Calculated properties

zinc palladium oxide (ZnPdO2) (space group P42/mmc), temperature: 900, bands: hse06, carriers: electrons, doping: 19
functional: strained cells' stresses (r²SCAN)
AMSET input longitudinal modulus: 210 GPa